Calculations on orthorhombic O$_5$Sc$_2$Sr$_2$ (Immm) with r2SCAN yield a density of 4.71 g/cm³ and a cohesive energy of 6.22 eV/atom.